r2SCAN gives Na2ScPS4 (P2/m) (remark: without LO-TO splitting) an ω_max(Γ) of 366 cm-1.
LDA gives SrPdAg4 (P-6m2) a theoretical E_gap of 0.00 eV.
PBEsol predicts that Sc2GeS (P63/mmc) has an elastic stiffness coefficient c33 of 172.5 GPa, an elastic stiffness coefficient c44 of 71.67 GPa, a Poisson's ratio (Voigt–Reuss–Hill average) of 0.319, an isotropic aggregate VP of 5.641 km s⁻¹, an isotropic aggregate VS of 2.906 km s⁻¹ and a Debye characteristic temperature from elastic data of 363.5 K.
PET-MAD-S 1.6+D3(BJ) (machine-learned potential) predicts that AlTe (R3m) (at 8 GPa) has an average lattice thermal conductivity at 300 K of 10.61 W/(m·K), a κL perpendicular to c at 300 K of 11.40 W/(m·K), a phonon thermal conductivity along the c-axis at 300 K of 9.038 W/(m·K) and an orientation-averaged phonon thermal conductivity at 300 K for isotopically pure material of 11.15 W/(m·K).
r2SCAN predicts that MnIrCoPb (F-43m) (at 12 GPa) (remark: without LO-TO splitting) has an ω_max(Γ) of 225 cm-1.
PBEsol gives Zr8AgAuIn2 (C2/m) (+2% biaxial strain in the (001) plane) a DOS within ~0.4 eV of EF of 0.952 states/eV per atom and a direction-averaged in-plane stress σip (positive for tension) of 2.104 GPa.
PBEsol predicts that HfNbTi2C4 (P2/m) has a ρ(300 K) of 16.2 μΩ·cm.
PBEsol+SOC predicts that YTiIr2 (P4/mmm) has a DOS within ~0.2 eV of EF of 0.814 states/eV per atom.